GGA-PBEsol gives the Al contact on Si(110) with 3 monolayers of GaP in between a log10 of the density of mid-gap states of 13.27 per eV and cm² and a work of separation of 2.06 J/m².
GGA-PBEsol gives the Pt–Si–GaP(110) junction with 1 atomic planes of Si a log10 of the density of mid-gap states of 14.20 per eV and cm² and a work of separation of 1.60 J/m².